an isolated pair of neutral N and Ge atoms, lowest electronic state found, relative to the separate atoms / scalar-relativistic Hartree-Fock (remark: not checked against measurements) / two-body interaction energy at 0.9 Å separation 58.54 eV / two-body interaction energy at 1 Å separation 35.14 eV / two-body interaction energy at 1.1 Å separation 20.15 eV / two-body interaction energy at 1.2 Å separation 10.83 eV / two-body interaction energy at 1.3 Å separation 5.274 eV / two-body interaction energy at 1.4 Å separation 2.154 eV